First-principles data

Calculations on orthorhombic Zn$_{2}$SiO$_{4}$ (space group Pnma, No. 62) with r2SCAN yield a calculated band gap of 3.43 eV. Experimentally, Zn2SiO4 (willemite, R-3) has a band gap of 5.4 eV. With HSE06, we obtain for KMgI3 (space group Pnma) a calculated band gap of 4.26 eV. With r2SCAN, we obtain for tetragonal SiB$_{4}$O$_{8}$ (space group P4$_{3}$22, No. 95) a calculated band gap of 6.75 eV. With HSE06, we obtain for cubic Gd$_{3}$PS$_{3}$ (space group Pm$\bar{3}$m, No. 221) a calculated band gap of 0.99 eV.